Simulation summary

Calculations on Zr3GeO8 [C2/m, no. 12] with r²SCAN yield a formation energy of -3.16 eV per atom.
Calculations on Ti4AuZnC2 [P-6m2] with AM05 yield a formation energy of -0.62 eV per atom.
Calculations on V2MoIr [P4/mmm, no. 123] with GGA-PBEsol yield a formation energy of -0.32 eV per atom.
With BEEF-vdW, we obtain for ZnPd2In [Fm-3m] a formation energy of -0.49 eV per atom.
Calculations on Be3MgS2Se2 [R3m, no. 160] with HSE (remark: doubtful: it includes the strain energy of another functional's geometry) yield a formation energy of -1.05 eV per atom.
Calculations on Sc6AlSn [P4/mmm, no. 123] with optB88-vdW yield a formation energy of -0.36 eV per atom.
With SevenNet-0 (machine-learned potential), we obtain for InGa3P2Sb2 [Amm2, no. 38] a formation energy of -0.19 eV per atom.
Calculations on Sr2Pb2Ge2Sb3As [Cm, no. 8] with r²SCAN yield a formation energy of -0.45 eV per atom.